DFT results

HfMoSi4 (space group No. 22); DFT (PBEsol); formation energy -0.54 eV per atom